formula & space group & functional & result \\
\hline
Cu2ZnSiSe2S2 & P1 & r2SCAN, without spin-orbit coupling, at 300 K & DOS effective mass of electrons m_de 0.19 m0; density of states effective mass of holes m_dh 1.51 m0 \\
Sc11Mg9Ni4 & Cmmm & DFT (r2SCAN) & elongation of the equilibrium morphology 1.16; particle flatness (Wulff model) 1.023; area fraction of the dominant facet family in the Wulff shape 20 %; Wulff-averaged surface energy 1.15 J m⁻²; energy of formation of a 5 nm nanocrystal -0.002 eV/atom; equilibrium crystal shape (ECS) sphericity Ψ 0.95 \\